Calculated properties

With r2SCAN, we obtain for a film, in (001) orientation, of Pt2SnBi (t_film ≈ 15 Å, surface ∥ parent {10-10}_hex, P replacing the outermost Bi) a work function of 5.40 eV. With PBEsol, we obtain for the (001) surface of Ti3MoPt (Cmcm) (8.8 Å film) a work function of 4.48 eV. With HSE06, we obtain for the (11-20) face of Co4NiCu (P3m1, no. 156) (t_film = 3.7 Å) (remark: doubtful: the run may have ended in a false, metastable or unconverged electronic or spin state) a work function of 4.04 eV. With r2SCAN, we obtain for the (101) face of Y3AgZn2 (P4/mmm, no. 123) (t_film = 10.1 Å) a work function of 3.36 eV.